{"compound": "C₅H₄N₂O₂", "space_group": "P2₁/m", "method": "r²SCANh", "computed E_g (direct) [eV]": 3.999}
{"compound": "In4P2AsSb", "space_group": "P3m1", "method": "B3PW91", "remark": "doubtful: the run may have ended in a false, metastable or unconverged electronic or spin state", "computed E_g (direct) [eV]": 0.611}